Simulation summary

| crystal | case | theory | remark | mean net Bader charge on the cations of cation layer 1 [e] | mean net Bader charge on the cations of cation layer 2 [e] | mean net Bader charge on the cations of cation layer 3 [e] | mean net Bader charge on the cations of cation layer 4 [e] | mean net Bader charge on the cations of cation layer 5 [e] | mean net Bader charge on the cations of cation layer 6 [e] |
|---|---|---|---|---|---|---|---|---|---|
| shorted MIM capacitor with a wurtzite Al0.67Sc0.33N(0001) dielectric and Pt(111) electrodes | 8 cation planes thick, ordered alloy with zigzag chains of the rarer cation, fcc Pt strained to fit the film, abrupt single-domain model, with Mo in place of the metal of the electrode's first plane at its top interface, polarized away from the top interface, planes counted from the interface that the polarization points away from | r2SCAN+rVV10 | not checked against measurements; an electrode reconstructed | 2.17 | 2.23 | 2.23 | 2.23 | 2.22 | 2.23 |
| (111)-oriented polar orthorhombic HfO2 (space group Pca2_1) between short-circuited (0001)-oriented ruthenium electrodes | 6 cation planes thick, hcp Ru strained to fit the film, abrupt single-domain model, polarization counted from cubic fluorite, with 1/2 F added for each outermost cation at its top interface, polarized away from the top interface, planes counted from the interface that the polarization points away from | r2SCAN+rVV10 | not checked against measurements | 2.64 | 2.66 | 2.66 | 2.66 | 2.66 | 2.52 |
| shorted MIM capacitor with a wurtzite ZnO(0001) dielectric and Mo(110) electrodes | 8 cation planes thick, bcc Mo strained to fit the film, single domain, planes counted from the interface that the polarization points away from | r2SCAN+rVV10 | not checked against measurements; an interface reacted | 0.95 | 1.26 | 1.26 | 1.26 | 1.26 | 1.26 |
| shorted capacitor of tetragonal (P4mm) BaTiO3 (001) between Ru(0001) electrodes | 11 cation planes thick, ending in TiO2, hcp Ru strained to fit the film, abrupt single-domain model, planes counted from the interface that the polarization points away from | r2SCAN+rVV10 | not checked against measurements | 2.10 | 1.56 | 2.28 | 1.56 | 2.29 | 1.56 |
| capacitor stack at 0 V (film: wurtzite Al0.86Sc0.14N (0001), both electrodes: Co (0001)) | 8 cation planes thick, ordered alloy with zigzag chains of the rarer cation, hcp Co strained to fit the film, abrupt single-domain model, planes counted from the interface that the polarization points away from | r2SCAN+rVV10 | not checked against measurements; an electrode reconstructed | 2.31 | 2.33 | 2.33 | 2.33 | 2.33 | 2.33 |
| a shorted capacitor of polar (Pca21) Hf0.5Zr0.5O2 (001) between Si-ended CoSi2(001) electrodes | 8 cation planes thick, ordered alloy, fluorite-type CoSi2 strained to fit the film, abrupt single-domain model, polarization counted from cubic fluorite, with 1/2 F added for each outermost cation at its top interface, polarized away from the top interface, planes counted from the interface that the polarization points away from | r2SCAN+rVV10 | not checked against measurements; the electrode is strained by up to 5.1%; an electrode reconstructed | 2.62 | 2.67 | 2.67 | 2.67 | 2.67 | 2.67 |